Simulation summary

amorphous HfO₂ with a surface OH density of 6.7 nm⁻², N atom (in C8H24N4Ta; bonded to 2 C and Ta; one of 3 alike) of the adsorbed product of the step O-H* + Ta(NMe2)5 → O-Ta(NMe2)4* + HNMe2, coverage 0.84 per nm²
functional: HSE06 ΔSCF on r2SCAN+rVV10 geometries
remark: not checked against measurements; one small patch, and a learned potential made the glass; the product may have lower forms
ΔBE(N 1s) referenced to N with 2 C neighbors and one Ta neighbor in gaseous Ta(NMe2)5, 5-atom average: -0.13 eV